DFT results

Compound	Case	Functional	Remark	Result
amorphous HfO2 with 6.7 OH per nm²	reaction O-H* + Y(MeCp)3 → O-Y(MeCp)2* + MeCpH (Y(MeCp)3 = tris(methylcyclopentadienyl)yttrium) at a full inhibitor layer of butanethiol (bound by BuSH + OH* → C4H9S* + H2O; 3.3 per nm²), 1.19 nm² cell	r²SCAN+rVV10	not checked against measurements; a spectator ligand has slipped on or left its metal; a surface atom is drawn up, over an unknown barrier; one patch of a glass that a learned potential made	reaction energy before product desorption, relative to the separated reactants 0.83 eV
Ru(0001) (clean surface)	reaction Rh(acac)3 → C15H20O6Rh* + H* (by C-H scission; Rh(acac)3 = tris(acetylacetonato)rhodium), 1.57 nm² cell	RPBE//r²SCAN+rVV10	r2SCAN+rVV10 missed its lab check on barriers	transition-state level, with the zero of energy at the separated reactants 1.51 eV
W(110) (clean surface)	tetrakis(dimethylamido)zirconium adsorbed on a full inhibitor layer of aniline (bound by aniline → C6H6N* + ½ H2; 2.7 per nm²), less one molecule per cell,, 1.48 nm² cell	transition-state theory on r²SCAN+rVV10	not checked against measurements; its electronic state is in doubt; with estimated vibrations	activation energy for molecular desorption from the Arrhenius equation at 250 °C 0.92 eV; log10(A_des / s⁻¹) for molecular desorption at 250 °C 19.0; common logarithm of k_des in s⁻¹ for the molecularly adsorbed species leaving intact at 150 °C 8.0; common logarithm of k_des in s⁻¹ for the molecularly adsorbed species leaving intact at 250 °C 10.1; common logarithm of k_des in s⁻¹ for the molecularly adsorbed species leaving intact at 350 °C 11.5
clean TiN (100) facet	reaction [C7H8N]* + MoCl5 → Cl* + [C7H8N]MoCl4 at a full inhibitor layer of p-toluidine (bound by toluidine → C7H8N* + ½ H2; 5.6 per nm²), 1.78 nm² cell, gas at 10 Pa	transition-state theory on rev-vdW-DF2//r²SCAN+rVV10	not checked against measurements; from a constrained structure, not a true saddle; the adsorbed precursor is ionized, so this holds only at about one per cell; the final products' energy is unknown; with estimated vibrations	log10 of the net rate per site in s⁻¹ at 250 °C, ignoring competing reactions -70.5; log10 of the net rate per site in s⁻¹ at 400 °C, ignoring competing reactions -55.3; log10 of the net rate per site in s⁻¹ at 550 °C, ignoring competing reactions -45.6
amorphous SiO2 with 4.1 OH per nm²	bis(1-dimethylamino-2-propoxo)nickel adsorbed, 1.45 nm² cell	ωB97M-V//r²SCAN+rVV10	not checked against measurements; one patch of a glass that a learned potential made; the slab has a lower form	adsorption energy of the intact molecule, negative when bound -1.96 eV
Cu(100) (clean surface)	reaction [C4H9S]* + MoCl5 → Cl* + [C4H9S]MoCl4 at a full inhibitor layer of butanethiol (bound by BuSH → C4H9S* + ½ H2; 5.9 per nm²), less one molecule per cell,, 1.01 nm² cell, gas at 10 Pa	transition-state theory on r²SCAN+rVV10	not checked against measurements; from a constrained structure, not a true saddle; the reference layer relaxed to a lower form; the top may be a constrained point on the way into the layer; with estimated vibrations	log10 of the reactive sticking coefficient at 400 °C 0.0
amorphous Si2N2O surface terminated with 1.7 NH2, 3.4 OH and 3.4 NH groups per nm²	tetrakis(dimethylamido)hafnium adsorbed on a full inhibitor layer of (dimethylamino)trimethylsilane (bound by SiMe3(NMe2) + H* → SiC3H9* + C2H7N; 2.5 per nm²), 1.18 nm² cell	transition-state theory on optB88-vdW//r²SCAN+rVV10	not checked against measurements; one patch of a glass that a learned potential made; the slab has a lower form; with estimated vibrations	common logarithm of k_des in s⁻¹ for the molecularly adsorbed species leaving intact at 150 °C 9.3; common logarithm of k_des in s⁻¹ for the molecularly adsorbed species leaving intact at 250 °C 11.2; common logarithm of k_des in s⁻¹ for the molecularly adsorbed species leaving intact at 350 °C 12.4